{"compound": "orthorhombic AgCs2NbS4 (010) surface", "space_group": "Fddd", "system": "10.6 Å thin film", "method": "DFT (PBEsol)", "ionization potential (IP) [eV]": 4.73}